Computed values

At the SevenNet-l3i5 (machine-learned potential) level, MgZnHf2O6 in R3 (on the lattice of MgZnGe2O6) shows a bulk modulus of 260 GPa.